Calculated properties

formula; symmetry; theory; remark; mean electron mass [m_e]
strontium platinum selenide Sr₂PtSe; R3̄m; TASK; -; 0.31
Mg₆S₂Te₃Se; P1; HISS; -; 0.22
BaHfP₂O₈; P3̄m1; DFT (PBEsol); -; 0.69
ordered AlOI₀.₇₅Br₀.₂₅; Cm; rVV10; -; 0.25
As4O2S2TeSe; Cm; rVV10; -; 0.35
ordered Si₀.₂₅Ge₀.₇₅Cl₂; Pm; DFT-LDA; -; 0.30
La2OTeS; Ima2; DFT (PBEsol); -; 0.40
LaHTeSe; Pm; rMGGAC; -; 1.22
Cs3RbAs4H4; P1; DFT (PBEsol); doubtful: it relaxed to a cell whose proportions differ from the given one's by over 8%; 0.41
KLi₄CuO₂Se; P4/mmm; vdW-DF3-opt1; -; 0.85
Sr4PbTe5; I4/m; SOGGA11; -; 0.37
francium tin chloride Fr₂SnCl₄; I4/mmm; rMS-RPBEl; -; 0.33
VFe4AlSi2; R-3m; vdW-DF3-opt2; doubtful; 1.94
Ca₂AlNO₂; Cmc2₁; r2SCAN meta-GGA; -; 0.38
Ba₃Se₂Te; P3̄m1; DFT (PBEsol); -; 0.38
strontium yttrium silver telluride Sr₂YAgTe₄; P2/m; r2SCAN+SOC; -; 0.39
magnesium scandium iridium silicide MgScIrSi; F4̄3m; DFT (PBEsol); -; 0.33
AuNCO; Cmcm; HSE06+D3(BJ); -; 0.37
lead hafnium zirconium oxide Pb₃Hf₂ZrO₉; P3m1; DFT (PBEsol); -; 0.35
Pb2TeBr2; R-3m; rVV10; -; 0.22
tin silicide SnSi₅; I4̄m2; mBJ; -; 0.31
ordered CdAs₁.₅P₀.₅; C2; r2SCAN meta-GGA; -; 0.25
ordered In₀.₇₅Ga₀.₂₅Se₀.₇₅S₀.₂₅; R3m; mTASK; -; 0.20
indium gallium phosphide In₅GaP₆; C222; DFT (PBEsol); -; 0.06